{"formula": "CuPt2Ge", "sg": "Cmcm", "xc": "r2SCAN", "ω_p [eV]": 6.21, "rms electron group velocity at E_F [×10⁵ m/s]": 8.46, "ρ·λ [×10⁻¹⁶ Ω m²]": 11.3, "ħω_p,min [eV]": 5.35, "maximum plasma frequency [eV]": 6.67, "ρ_0λ along the best axis [×10⁻¹⁶ Ω m²]": 9.67}